We ran PBEsol ΔSCF on r²SCAN+rVV10 geometries on a surface Zn atom (bonded to 5 O, and to Cl of the adsorbate; 1.0 Å below the adsorbate-free surface's top heavy atom) beside intact adsorbed BCl3 on hydroxylated (0001) surface of wurtzite ZnO with 5.6 bridging OH groups per nm² (adsorbed at an areal density of 0.92/nm²) (remark: its lab check passed, but had no case like this; the slab has an unscreened polarization field; the slab's own field lowers the top's lines by roughly 0.2 eV against the substrate's; its calibration, in a metal, may not carry over; at best metastable, as a reacted form is lower; a bond of the surface opens) and found that its Zn 2p3/2 core ionization energy (relative to the vacuum level of the surface with no adsorbate, calibrated using one experimental peak) is 1023.99 eV.